Simulation summary

HSE gives the hydrogen–hydrogen complex (H_i–H_i) in 3C-SiC (F-43m) (energetically preferred configuration in each charge state) (remark: the pair may not be bound; it may have changed its form; not checked against measurements) a charge transition level ε(+2/0) relative to the VBM at -2% biaxial strain in the (001) plane, most favorable defect orientation of 0.847 eV.
HSE gives substitutional chlorine (Cl_Si) in diamond cubic Si (energetically preferred configuration in each charge state) (remark: the spin is unsure; a charge isn't stable at this strain) a charge transition level ε(+2/+1) relative to the VBM at -2% biaxial strain in the (001) plane, most favorable defect orientation of -0.005 eV and a charge transition level ε(+2/+1) relative to the VBM at +2% biaxial strain in the (001) plane, most favorable defect orientation of -0.022 eV.
HSE gives hydrogen at an interstitial site (H_i) in zinc-blende GaP (F-43m) (energetically preferred configuration in each charge state) (remark: it may have changed its form; not checked against measurements) a charge transition level ε(+1/-1) relative to the VBM at -2% biaxial strain in the (001) plane, most favorable defect orientation of 1.182 eV.
HSE gives interstitial C next to interstitial C in C (Fd-3m) (in its lowest form at each charge) (remark: a charge isn't stable at this strain) a charge transition level ε(+1/0) relative to the VBM at -2% biaxial strain in the (001) plane, most favorable defect orientation of -0.374 eV and a charge transition level ε(+1/0) relative to the VBM at +2% biaxial strain in the (001) plane, most favorable defect orientation of -0.372 eV.
HSE gives the aluminum vacancy (V_Al) in zinc-blende AlAs (energetically preferred configuration in each charge state) (remark: the spin is unsure; it may have changed its form; not checked against measurements) a charge transition level ε(0/-1) relative to the VBM at -2% biaxial strain in the (001) plane, most favorable defect orientation of 0.554 eV.
HSE gives hydrogen at an interstitial site (H_i) in zinc-blende ZnTe (energetically preferred configuration in each charge state) (remark: it may have changed its form; not checked against measurements) a charge transition level ε(+1/-1) relative to the VBM at -2% biaxial strain in the (001) plane, most favorable defect orientation of 1.076 eV.
HSE gives the fluorine–nitrogen complex (F_O–N_O) in c-In2O3 (energetically preferred configuration in each charge state) (remark: the supercell may bias an open shell's anisotropy; its two charges lie on unlike sites or axes; a charge isn't stable at this strain; not checked against measurements) a charge transition level ε(+1/0) relative to the VBM at -2% biaxial strain in the (001) plane, most favorable defect orientation of 1.347 eV, a charge transition level ε(+1/0) relative to the VBM at +2% biaxial strain in the (001) plane, most favorable defect orientation of 1.369 eV and a thermodynamic transition level (+1/0) relative to the valence band maximum, uniaxial stress along [110] giving -1% strain, energetically preferred orientation of 1.358 eV.
HSE predicts that the vacancy–vacancy complex (V_As–V_B) in cubic BAs (F-43m) (energetically preferred configuration in each charge state) (remark: a charge isn't stable at this strain; not checked against measurements) has a charge transition level ε(+1/0) relative to the VBM at -2% biaxial strain in the (001) plane, most favorable defect orientation of -0.209 eV and a thermodynamic transition level (+1/0) relative to the valence band maximum, uniaxial stress along [110] giving -1% strain, energetically preferred orientation of -0.034 eV.
HSE predicts that a vacancy of Si in zinc-blende SiGe (F-43m) (an ordered alloy, in its lowest form at each charge) (remark: the spin is unsure; it may have changed its form; a charge isn't stable at this strain; not checked against measurements) has a charge transition level ε(+1/0) relative to the VBM at -2% biaxial strain in the (001) plane, most favorable defect orientation of -0.337 eV.
HSE gives the vacancy–vacancy complex (V_B–V_N) in zinc-blende BN (energetically preferred configuration in each charge state) (remark: it may have changed its form; not checked against measurements) a charge transition level ε(0/-1) relative to the VBM at -2% biaxial strain in the (001) plane, most favorable defect orientation of 1.665 eV.